## rhombohedral ordered Ge₀.₇₅Si₀.₂₅ (No. 160), under biaxial strain of -2% in the (10-10) plane
DFT (PBE) results
E_strained − E_unstrained: 9.126 meV per atom
direction-averaged in-plane stress σip (positive for tension): -3.290 GPa

## MgI₂ (magnesium iodide), 2D sheet, uniaxial strain of -1.6% in the sheet plane, transverse to the shortest primitive vector
vdW-DF-cx results
E_strained − E_unstrained: 1.181 meV per atom
σ2D (uniaxial, tensile positive): -0.499 N/m

## orthorhombic ZrTa₂HfSi₄ (No. 25), (001) biaxial strain, ε∥ = +3%, ε⊥ = 0
SevenNet-l3i5 (machine-learned potential) results
remark: doubtful: it relaxed to a cell whose proportions differ from the given one's by over 8%
E_strained − E_unstrained: 32.03 meV per atom
direction-averaged in-plane stress σip (positive for tension): 9.131 GPa

## Li2AgHF2 (P-3m1), +3% biaxial strain in the (0001) plane
DFT (PBEsol) results
E_strained − E_unstrained: 4.963 meV per atom
direction-averaged in-plane stress σip (positive for tension): 3.023 GPa

## orthorhombic WVTi₂Si₈ (No. 21), under biaxial strain of -2% in the (001) plane
DFT (r2SCAN) results
remark: doubtful
E_strained − E_unstrained: 15.32 meV per atom

## monoclinic ZnBeSTe (No. 8), under biaxial strain of -0.8% in the (001) plane
MACE-MPA-0 (machine-learned potential) results
E_strained − E_unstrained: 0.778 meV per atom
direction-averaged in-plane stress σip (positive for tension): -0.743 GPa

## monoclinic Mo₄WAs₄P (No. 8), under biaxial strain of +2.4% in the (001) plane
PET-MAD-S 1.6 (machine-learned potential) results
E_strained − E_unstrained: 21.51 meV per atom
direction-averaged in-plane stress σip (positive for tension): 8.787 GPa

## cubic aluminum antimonide, -3% axial strain in the [001] direction
DFT (PBEsol) results
E_strained − E_unstrained: 4.288 meV per atom
axial stress under uniaxial loading (tensile positive): -1.528 GPa